DFT results

PdSi4P4 (space group P1) / DFT-r2SCAN / partial DOS of Pd 4d states at EF per eV and Pd atom 0.061 / partial DOS of Si 3p states at EF per eV and Si atom 0.030 / partial DOS of P 3p states at EF per eV and P atom 0.019
CeGdCu2O2Se2 (space group P4mm) / DFT-r2SCAN / saturation magnetization 0.51 T
ZrTiGa2 (space group Pmmm) / DFT-r2SCAN / R(450 nm) 48 % / R(550 nm) 49 % / R(633 nm) 53 % / R(650 nm) 53 %
Ca2IrSi3 (space group Fmmm) / DFT-r2SCAN / per-atom electron population of the occupied Ir(5d) states 8.4 / occupied Ir 5d band center relative to the Fermi level -2.49 eV / per-atom electron population of the occupied Si(3p) states 3.2 / occupied Si 3p band center relative to the Fermi level -3.06 eV
Ba3P4 (space group Fdd2) / r2SCAN+rVV10 shifted to the HSE06 gap / calculated energy difference ΔE (absorption onset minus band gap) 0.36 eV / direct absorption onset at α = 10 μm⁻¹ 1.97 eV / α_direct at λ = 589 nm 10 per μm / ideal solar conversion efficiency of a 0.5 micron thick PV cell without phonon-assisted absorption 23.5 %
MgGa2Al (space group Pnma) / DFT-r2SCAN / elastic tensor component C44 20.5 GPa / elastic tensor component C55 29.3 GPa / elastic tensor component C66 20.8 GPa
Na5AgCl6 (space group C2/m) / DFT-r2SCAN / V/N 21.9 Å³/atom
Sc6Ge2PTe3 (space group C2/m) / DFT-r2SCAN / elastic tensor component C46 14.4 GPa
TlNiPuS3 (space group Cmcm) / DFT-r2SCAN / saturation magnetization 0.25 T / spin polarization ratio at the Fermi level 100 %
BaAuVTe3 (space group P21/m) / r2SCAN+rVV10 / DOS at EF 0.36 per eV per atom
Li2PaF7 (space group C2/c) / r2SCAN shifted to the HSE06 gap / long-wavelength index of refraction 1.58 / high-frequency relative permittivity 2.48 / refractive index at 589 nm 1.59 / birefringence in the long-wavelength limit 0.014 / double refraction for 589 nm light 0.015 / Abbe's number 51
CsIn2NpCl6 (space group R3) / r2SCAN+rVV10 / Np atomic magnetic moment μ(Np) 3.67 μ_B